compound, space group, case, functional, ²⁷Al CQ [MHz], N↑ − N↓ in the atom's Voronoi cell [electrons]
wurtzite AlN, P63mc, "Zr on Al's site, charge -1, spin 1, about C3v symmetry, nucleus: Al with 4 N at 1.89 to 1.92 Å, 4.58 Å from the atom with the most spin", DD-PBE0 on HSE06 geometries, 2.78, 0.011
sapphire (Al2O3), -, "point defect Sc_{Al}, charge -1, spin 1/2, about C1 symmetry, nucleus: Al with 6 O at 1.84 to 2.00 Å, 2.84 Å from the atom with the most spin, mean of 2 alike", r2SCAN on HSE06 geometries, 2.23, 0.004